DFT results

| Crystal | Symmetry | System | Functional | Remark | Result |
|---|---|---|---|---|---|
| L12 Pd$_{3}$Cr | - | - | DFT (PBEsol) | not the ground state | near-Fermi-level density of states (DOS, window half-width ≈ 0.2 eV) 1.331 states/eV per atom; mean carrier speed at the Fermi energy 2.479 10⁵ m/s; spin polarization near E$_{F}$ 57.99 %; maximum local spin moment 2.715 μ_B |
| Ti2CoAl3 | R-3m | at 2 GPa | DFT (PBEsol) | without LO-TO splitting | highest-frequency Γ mode without LO–TO splitting 557 1/cm |